Simulation summary

Cl_O in amorphous In-Ga-Zn-O (In:Ga:Zn = 2:3:1), at an O site originally bonded to Ga at 1.84 Å, Ga at 1.87 Å, In at 2.07 Å by HISS (remark: a learned potential made the glass; not checked against measurements; one site in one model; includes a lasting rearrangement of the glass) → Fermi level, counted upwards from the conduction band minimum, at which the ion takes two electrons and parts into a neutral O vacancy and a distant ion (charge +1) -0.38 eV
substitutional fluorine impurity (F_O) in amorphous InGaZnO<sub>4</sub> prepared by melt quenching at 3 K/ps, at an O site originally bonded to Zn at 1.98 Å, In at 2.15 Å, In at 2.17 Å, In at 2.19 Å by DFT-r2SCAN (remark: a learned potential made the glass; not checked against measurements; one site in one model) → Fermi level, counted upwards from the conduction band minimum, at which the ion takes two electrons and parts into a neutral O vacancy and a distant ion (charge +1) 1.04 eV